Computed values

- Ca₃Ni₇Be₂ [#166], (0001) facet: RPBE barrier to splitting gaseous N2 in RPBE 0.62 eV, barrier to splitting adsorbed N2 in RPBE 1.71 eV, transition-state energy for splitting N2 in RPBE 0.62 eV, adsorption energy of whole N2 in RPBE -1.09 eV